Calculated properties

The (011) surface of CaMnO3 (space group Pnma) was studied in r²SCAN, where its surface energy per unit area equals 1.49 J/m2.
The (210) surface of TaIrSi (space group Pnma) was studied in r²SCAN, where its surface energy per unit area equals 2.47 J/m2.
Within r²SCAN, La$_{5}$Rh$_{3}$Se$_{2}$ (010) (space group Cmmm) is found to have a surface energy per unit area of 0.42 J/m2.
Y$_{8}$CoPd$_{7}$Sb$_{8}$ (100) (space group F-43m) (spin-paired calculation) was studied in r2SCAN+rVV10, where its surface energy per unit area equals 1.30 J/m2.
Within r²SCAN, Nb$_{2}$V$_{5}$MnSiB$_{4}$ (001) (space group P4cc) is found to have a surface energy per unit area of 2.77 J/m2.
Within r2SCAN+rVV10, the (10-14) surface of K7Ti8Te16 (space group R-3m) is found to have a surface energy per unit area of 0.34 J/m2.
MoAgAsS (01-12) (space group P3m1) was studied in r2SCAN+rVV10 (remark: may be polar), where its surface energy per unit area equals 1.24 J/m2.
Mn$_{3}$S$_{4}$ (001) (space group C2/m) was studied in r2SCAN+rVV10, where its surface energy per unit area equals 0.16 J/m2.
The (111) surface of BaCrS2 (space group P4/nmm) was studied in r²SCAN, where its surface energy per unit area equals 0.57 J/m2.
Within r²SCAN, hexagonal Laves phase TaFe$_{2}$ (20-23) is found to have a surface energy per unit area of 3.06 J/m2.
Within r²SCAN, the (110) surface of Cu2Fe3CrO8 (space group P2221) is found to have a surface energy per unit area of 1.23 J/m2.
The (10-11) surface of δ-MoN (space group P63mc) was studied in r²SCAN, where its surface energy per unit area equals 2.33 J/m2.